Co2PdNi in P-6m2 by HSE06 hybrid DFT (remark: doubtful: it includes the strain energy of another functional's geometry) -> formation energy 0.0 eV/atom
MgTl2SiSe4 in I-42m by DFT (PBEsol) -> formation energy -0.6 eV/atom